Computed values

time-dependent LDA gives the magnesium sulfide MgS2 (Pnnm) a main peak of electron energy loss by TDDFT of 18.9 eV.
time-dependent LDA gives ordered Ge0.5Si0.5S2 (I-4) a main peak of electron energy loss by TDDFT of 19.2 eV.
time-dependent LDA predicts that the barium hydride BaH2 (P42/mnm) has a main peak of electron energy loss by TDDFT of 24.1 eV.
time-dependent LDA predicts that the hafnium rhenium nitride HfReN (P4/nmm) has a main peak of electron energy loss by TDDFT of 25.5 eV.